DFT results

| formula | space group | method | B_0 [GPa] |
|---|---|---|---|
| Ba2Cu3 | R-3m | r²SCAN | 31 |